First-principles data

At the DFT (r2SCAN) level, monoclinic TlZn(SO<sub>4</sub>)Cl (P2<sub>1</sub>/c) shows a bandgap pressure coefficient α<sub>P</sub> of -54.9 meV/GPa, a calculated derivative of the band gap with respect to ln V of 1.06 eV, a calculated direct band gap deformation potential ∂E<sub>g</sub>,dir/∂ln V of 1.06 eV and a bulk modulus of 19.3 GPa.
At the DFT (r2SCAN) level, tetragonal Nb<sub>2</sub>FePdSn<sub>2</sub> (I-42d) shows a bandgap pressure coefficient α<sub>P</sub> of 4.6 meV/GPa, a calculated derivative of the band gap with respect to ln V of -0.73 eV, a calculated direct band gap deformation potential ∂E<sub>g</sub>,dir/∂ln V of -0.72 eV and a bulk modulus of 160 GPa.